Simulation summary

With B2GP-PLYP-D3(BJ)//ωB97X-D3(BJ), we obtain for electron-impact ion-pair formation from gas-phase AsH2(NiPr2) giving AsH(NiPr2)⁺ and H⁻ (remark: not checked against measurements) a thermochemical threshold at 0 K of 8.50 eV. With B2GP-PLYP-D3(BJ)//ωB97X-D3(BJ), we obtain for the gas-phase dissociative ionization e⁻ + AsMe2(tBu) → AsMe(tBu) + CH3⁺ + 2 e⁻ (remark: not checked against measurements) a thermochemical threshold at 0 K of 12.46 eV.